First-principles data

Calculations on Hf4AgZn (P4/mmm) with PBEsol yield a bulk modulus B0 of 121 GPa.
Calculations on SrPtAuIn (R3m) with SevenNet-l3i5 (machine-learned potential) yield a bulk modulus B0 of 60 GPa.
With SevenNet-0 (machine-learned potential), we obtain for ScBa₂AsO₆ (Fm3̄m, cubic) a bulk modulus B0 of 142 GPa.
With PBEsol, we obtain for Sr2MgSbAs (Cmc21) a bulk modulus B0 of 39 GPa.
Calculations on Al₅Ga₃As₄P₄ (R3m, rhombohedral) with PET-OMAD-S (machine-learned potential) yield a bulk modulus B0 of 74 GPa.
With PBEsol, we obtain for Ga₂Ni₂YMg (P3̄m1, trigonal) a bulk modulus B0 of 101 GPa.
Calculations on TiPdS2 (R-3m) with PBEsol yield a bulk modulus B0 of 95 GPa.
Calculations on LiBSiS₄ (I4̄, tetragonal) with PBEsol yield a bulk modulus B0 of 48 GPa.
With PBEsol, we obtain for ZrY₂Mg₃ (P4/mmm, tetragonal) a bulk modulus B0 of 50 GPa.
Calculations on ScMo5 (Cmmm) with PET-MAD-S 1.6 (machine-learned potential) yield a bulk modulus B0 of 179 GPa.
With PBEsol, we obtain for Ga₃ZnSr₂ (Cm, monoclinic) a bulk modulus B0 of 47 GPa.
With PBEsol, we obtain for ZnNb₂ (P4/nmm, tetragonal) a bulk modulus B0 of 149 GPa.
With HSE06, we obtain for Cd₂HgBeS₄ (R3m, rhombohedral) a bulk modulus B0 of 63 GPa.
With PBEsol, we obtain for Ta₂AsPO₁₀ (P4̄m2, tetragonal) a bulk modulus B0 of 141 GPa.
Calculations on Li₂NaF₃ (Immm, orthorhombic) with AM05 yield a bulk modulus B0 of 54 GPa.
Calculations on YInSc₂N₄ (R3m, rhombohedral) with PBEsol yield a bulk modulus B0 of 191 GPa.